Simulation summary

At the HSE06 level, Ag3Cu2PuO6 (space group #12) shows a calculated Eg (direct) of 2.31 eV.

At the HSE06 level, Y6CmO12 (space group #148) shows a calculated Eg (direct) of 1.88 eV and a calculated band gap in the presence of spin-orbit coupling of 1.90 eV.

At the HSE06 level, C18H20O (space group #2) shows a calculated Eg (direct) of 3.97 eV and a calculated band gap in the presence of spin-orbit coupling of 3.89 eV.

According to HSE06, NdCuS2 (space group #14) (remark: 4f levels left out) has a calculated Eg (direct) of 2.06 eV.

According to GW (G0W0@r2SCAN), Bi2TeO6 (space group #14) has a calculated Eg (direct) of 5.61 eV, a quasiparticle residue at the top of the valence band of 0.76, a quasiparticle weight at the conduction band minimum of 0.82, a calculated band gap in the presence of spin-orbit coupling of 5.14 eV and a calculated lowest direct bandgap including spin-orbit interaction of 5.20 eV.

At the HSE06 level, La3AuSiSe7 (space group #173) shows a calculated Eg (direct) of 2.42 eV, a calculated band gap in the presence of spin-orbit coupling of 2.11 eV and a calculated lowest direct bandgap including spin-orbit interaction of 2.38 eV.

According to HSE06, CsIrF6 (space group #148) has a calculated Eg (direct) of 2.02 eV.

At the HSE06 level, Ba2CaPuO6 (space group C2/m) shows a calculated Eg (direct) of 2.74 eV.

According to HSE06, SrCrSeO6 (space group #5) has a calculated Eg (direct) of 2.88 eV.

At the HSE06 level, C20H18F4N2NiO6 (space group #2) shows a calculated Eg (direct) of 4.67 eV.

At the HSE06 level, ScTaVO6 (space group #102) shows a calculated Eg (direct) of 2.78 eV and a calculated band gap in the presence of spin-orbit coupling of 2.78 eV.

According to HSE06, PaNF (space group #166) has a calculated Eg (direct) of 0.65 eV.